{"formula": "YAgSSe", "sg": "Cmm2, No. 35", "case": "neutral S antisite on the Se site (SSe), supercell size: 32 atoms", "xc": "DD-r2SCANH", "calculated widest gap near the Fermi level [eV]": 2.020, "calculated gap between filled and empty levels [eV]": 2.020}
{"formula": "SrMn2F6", "sg": "P-31m", "case": "(10-11) surface, 7.0 Å film", "xc": "PET-OMat-S (machine-learned potential)", "surface energy [J/m²]": 0.42}
{"formula": "Y₂TeSe", "sg": "P6₃/mmc, No. 194", "case": "S substituting for Se (SSe), 1 out of 8", "xc": "hybrid DFT (HSE06)", "density of states within about 0.4 eV of the Fermi level [states/eV per atom]": 0.284}
{"formula": "Hf₃Ti₇Ga₃Sb₃", "sg": "P-62m, No. 189", "xc": "WC", "density of states within about 0.4 eV of the Fermi level [states/eV per atom]": 0.776}
{"formula": "Fr2AsOF5", "sg": "I4mm", "case": "(100) surface, 12.7 Å film", "xc": "HISS", "calculated band gap [eV]": 5.96}
{"formula": "NbV₂B₆", "sg": "R-3m, No. 166", "xc": "SevenNet-l3i5 (machine-learned potential)", "bulk modulus [GPa]": 295}
{"formula": "TaV4Ga3", "sg": "Immm", "xc": "hybrid DFT (HSE06)", "remark": "doubtful: it includes the strain energy of another functional's geometry", "formation energy [eV per atom]": -0.27}
{"formula": "BaYAgSe₃", "sg": "Cmcm, No. 63", "xc": "DFT (r2SCAN)", "formation energy [eV per atom]": -1.81}
{"formula": "CuMn₂Se₄", "sg": "Fd-3m, No. 227", "case": "neutral Mn antisite on the Cu site (MnCu), supercell size: 28 atoms", "xc": "DFT (r2SCAN)", "mean outward shift of the defect site's first shell of neighbours [Å]": 0.064, "largest shift of a host atom [Å]": 0.066}
{"formula": "CsLiTeBr₆", "sg": "P312, No. 149", "xc": "BLYP+D3(BJ)", "volume [Å³ per atom]": 37.5}
{"formula": "LaCu₂F₆(110) surface", "sg": "C2/m, No. 12", "case": "thickness t = 14.7 Å", "xc": "DFT (r2SCAN)", "work function [eV]": 4.66}
{"formula": "Ga₂Al₂P₃Sb", "sg": "P3m1, No. 156", "xc": "hybrid DFT (HSE06)", "calculated widest gap near the Fermi level [eV]": 0.579, "calculated gap between filled and empty levels [eV]": 0.579}
{"formula": "CuZnOS", "sg": "P3m1, No. 156", "xc": "DFT-LDA", "density of states within about 0.2 eV of the Fermi level [states/eV per atom]": 0.398, "mean Fermi velocity [10⁵ m/s]": 3.796}
{"formula": "GeO", "case": "P substituting for O (PO) in a sheet, 1 out of 16", "xc": "DFT (PBEsol)", "calculated widest gap near the Fermi level [eV]": 1.884, "calculated gap between filled and empty levels [eV]": 0.000}
{"formula": "BaCaPdO₃", "sg": "C2/c, No. 15", "xc": "DFT (r2SCAN)", "remark": "doubtful", "hole mass (harmonic mean over directions) [m_e]": 1.986}
{"formula": "KLiCdO2", "sg": "C2/m", "xc": "DFT (PBEsol)", "volume [Å³ per atom]": 15.1}